First-principles data

| compound | case | method | remark | result |
|---|---|---|---|---|
| gaseous GeH3(hmds) | name: (bis(trimethylsilyl)amino)germane | G0W0@ωB97X-D3(BJ)//ωB97X-D3(BJ) | not checked against measurements | binding energy of occupied level 16 (counted from the highest, with levels of like energy grouped) 21.9 eV; binding energy of occupied level 17 (counted from the highest, with levels of like energy grouped) 22.6 eV; binding energy of occupied level 18 (counted from the highest, with levels of like energy grouped) 22.9 eV; binding energy of occupied level 19 (counted from the highest, with levels of like energy grouped) 25.1 eV |
| amorphous phase of In-Ga-Zn-O with 2:3:1 cation stoichiometry | Zn atom (bonded to 5 O; 2.85 Å from the defect) at interstitial H (charge +1; as a hydroxyl; nearest metals Ga at 2.4 Å, Ga at 2.5 Å, Ga at 2.6 Å, In at 2.8 Å and Zn at 2.8 Å) | LAK on r2SCAN geometries | such values missed their lab check; a learned potential made the glass; the sign means little, as η is near 1 | quadrupole coupling C_Q of ⁶⁷Zn 12.5 MHz |
| sub-stoichiometric Pbcn HfO2 with uncompensated vacancies on 3.12% of the O sublattice | coherent with the polar phase's (001) plane at -2% biaxial strain, in its own energetically preferred orientation, Hf32O62 simulation cell | HSE06 on r2SCAN+rVV10 geometries | not checked against measurements | energy relative to the polar Pca21 film -17.5 meV per formula unit |
| Al,V-codoped polar orthorhombic ZrO2 (Pca2₁) with 3.12% Al and 3.12% V on the cation sites | fully relaxed, one Zr30AlVO64 SQS, uniform shift-across (SA) switching path through Pbcm, O passing through the cation planes | HSE06 on r2SCAN+rVV10 geometries | not checked against measurements | switching barrier 163.0 meV per formula unit |
| the reaction TiF4(g) + 2 Si2Cl6(g) + 6 H2(g) → TiSi2(s) + 2 SiF2(g) + 12 HCl(g) | - | RPBE//rev-vdW-DF2 | this method missed its lab check, putting depositions too far uphill | electronic reaction energy 10.37 eV; reaction free energy with each gas at 1 bar (200 °C) 6.49 eV; reaction free energy with each gas at 1 bar (300 °C) 5.71 eV; reaction free energy with each gas at 1 bar (400 °C) 4.94 eV |
| protolytic elimination of HCl from Hf(OH)2Cl2 + H2O to form Hf(OH)3Cl in the gas phase | - | transition-state theory with Eckart tunneling on ωB97M-V//ωB97X-D3(BJ) | this method missed its lab check on rates | log10 of the rate constant in cm³ molecule⁻¹ s⁻¹ (100 °C, high-pressure limit) -16.3; log10 of the rate constant in cm³ molecule⁻¹ s⁻¹ (200 °C, high-pressure limit) -15.7; log10 of the rate constant in cm³ molecule⁻¹ s⁻¹ (300 °C, high-pressure limit) -15.2; log10 of the rate constant in cm³ molecule⁻¹ s⁻¹ (400 °C, high-pressure limit) -14.8 |
| Si(100)-(2×1) with one OH and one H coadsorbed on each dimer in a non-alternating arrangement along the row | Cl atom (bonded to Ta; one of 5 alike) of intact adsorbed TaCl5, at a coverage of 0.85/nm² | HSE06 ΔSCF on r2SCAN+rVV10 geometries | not checked against measurements; the surface is metastable, as it has a lower form | core-level Cl 2p3/2 binding-energy shift (relative to Cl bonded to Ta in gaseous TaCl5, a mean over 5 such atoms) -2.52 eV |
| amorphous gallium zinc oxide with an atomic Ga:Zn ratio of 2:1 | Ga atom (bonded to 4 O; 2.54 Å from the defect) at an O vacancy (charge +2; the missing O was bonded to 2 Ga and 1 Zn; nearest metals Ga at 2.1 Å, Zn at 2.1 Å, Ga at 2.5 Å, Zn at 2.8 Å and Ga at 3.1 Å) | HSE06 on r2SCAN geometries | such values missed their lab check; a learned potential made the glass; includes a lasting rearrangement of the glass | quadrupole coupling C_Q of ⁷¹Ga 23.3 MHz |